DFT results

r2SCAN+rVV10 predicts that orthorhombic lead titanium oxide Pb<sub>2</sub>TiO<sub>4</sub> in Imm2 has a formation energy from the elements of -2.18 eV/atom.
DFT (r2SCAN) gives cubic rubidium scandium rhenium oxide Rb<sub>2</sub>ScReO<sub>6</sub> in Fm-3m a formation energy from the elements of -2.38 eV/atom.
rev-vdW-DF2 predicts that monoclinic (CF<sub>4</sub>)(ClF<sub>3</sub>) in Cm has a formation energy from the elements of -1.36 eV/atom.
r2SCAN+rVV10 predicts that trigonal magnesium indium aluminum carbide Mg<sub>3</sub>In<sub>5</sub>Al<sub>4</sub>C<sub>4</sub> in P-3m1 has a formation energy from the elements of -0.11 eV/atom.
r2SCAN+rVV10 gives orthorhombic BiI<sub>2</sub>Cl in Immm a formation energy from the elements of -0.71 eV/atom.
r2SCAN+rVV10 predicts that LaBi in Fm-3m has a formation energy from the elements of -1.30 eV/atom. Experiment gives LaBi (Fm-3m) a formation enthalpy of -53 kcal/mol (NaCl type).
DFT (PBEsol) predicts that tetragonal sodium aluminum selenide NaAlSe<sub>2</sub> in I-42d has a formation energy from the elements of -1.00 eV/atom.
DFT (r2SCAN) predicts that MgSnP2Se6 in P-1 has a formation energy from the elements of -0.44 eV/atom.
DFT (PBEsol) gives cubic rhodium platinum phosphide RhPtP in F-43m a formation energy from the elements of -0.59 eV/atom.
DFT (r2SCAN) predicts that Cs2Au in Cmcm has a formation energy from the elements of -0.22 eV/atom.
r2SCAN+D4 predicts that NO3Br in P21 has a formation energy from the elements of -0.07 eV/atom.
DFT (r2SCAN) predicts that hexagonal Th<sub>2</sub>(CN<sub>2</sub>)N<sub>2</sub> in P6<sub>3</sub>/mmc has a formation energy from the elements of -1.47 eV/atom.
DFT (r2SCAN) predicts that tetragonal CaBeSiH in P4/nmm has a formation energy from the elements of -0.30 eV/atom.
DFT (r2SCAN) gives monoclinic Ca<sub>4</sub>Si<sub>9</sub>O<sub>19</sub>F<sub>6</sub> in P2 a formation energy from the elements of -3.30 eV/atom.
r2SCAN+rVV10 gives Na2TiO3 in Fddd a formation energy from the elements of -2.69 eV/atom. As measured, Na2TiO3 (cubic, Fm-3m) has a formation enthalpy of -1552.7 kJ/mol, or -2.6821 eV/atom (298 K).
DFT (r2SCAN) gives VSbO4 in C2 a formation energy from the elements of -2.04 eV/atom.
r2SCAN+rVV10 gives ZnC2N4H2 in P21/c a formation energy from the elements of -0.06 eV/atom.
DFT (r2SCAN) gives tetragonal LaOI in P4/nmm a formation energy from the elements of -3.08 eV/atom.
vdW-DF3-opt2 gives rhombohedral PbGe<sub>3</sub>Te<sub>4</sub> in R3m a formation energy from the elements of -0.15 eV/atom.
DFT (r2SCAN) predicts that TlClO2 in Cmcm has a formation energy from the elements of -0.22 eV/atom.
r2SCAN+rVV10 gives MoO3 in Cmcm a formation energy from the elements of -2.08 eV/atom. When MoO3 (Pnma) is measured, the formation enthalpy is -757.38 kJ/mol.
DFT (r2SCAN) gives tetragonal CaMgGe<sub>2</sub>N<sub>4</sub> in I-4 a formation energy from the elements of -0.70 eV/atom.
DFT (r2SCAN) predicts that tetragonal Sr<sub>2</sub>TiGeO<sub>6</sub> in P4/mmm has a formation energy from the elements of -2.97 eV/atom.
r2SCAN+rVV10 predicts that monoclinic Li<sub>2</sub>B<sub>2</sub>C in Cm has a formation energy from the elements of -0.26 eV/atom.